Calculated properties

HLE16 run on Sc2SiGeO7 (P21, no. 4) (remark: doubtful) finished: mean electron effective mass = 4.59 m_e
r²SCAN run on MgBeSnPbAs4 (I-4, no. 82) (remark: doubtful) finished: mean electron effective mass = 0.06 m_e